First-principles data

At the r2SCAN level, bulk InP (F-43m) in which 1.56% of the phosphorus sites are occupied by sulfur (impurity density 3.1×10²⁰ cm⁻³) (neutral dopant repeated periodically, cell clamped at the dopant-free r2SCAN+rVV10 lattice, SO coupling ignored) (remark: the same calculation in HSE06 missed its lab check) shows a rigid-band blue shift of the absorption edge of the undoped host at the same electron density of 0.893 eV, an optical effective mass of the undoped host in the rigid-band approximation at the same electron concentration of 0.258 m_e and an unscreened free-carrier plasma energy from rigid filling of the undoped host's conduction bands to the same electron concentration of 1.28 eV.

According to transition-state theory on rev-vdW-DF2//r²SCAN+rVV10, tricarbonyl(1,3-cyclohexadiene)ruthenium adsorbed on a full inhibitor layer of bis(dimethylamino)dimethylsilane (bound by SiMe2(NMe2)2 → SiC6H17N2* + ½ H2; 1.9 per nm²), less one molecule per cell, on clean (0001) surface of ruthenium (1.57 nm² surface unit cell) (remark: not checked against measurements; with estimated vibrations) has an Ea(molecular desorption, 250 °C) in the Arrhenius rate law of 3.24 eV, a common logarithm of k_des in s⁻¹ for the molecularly adsorbed species leaving intact at 150 °C of -17.7, a common logarithm of k_des in s⁻¹ for the molecularly adsorbed species leaving intact at 250 °C of -10.3 and a common logarithm of k_des in s⁻¹ for the molecularly adsorbed species leaving intact at 350 °C of -5.3.